Ni6HfSi4 (space group R-3m), (11-20) surface plane, without spin polarization | DFT-PBEsol | work function φ 4.80 eV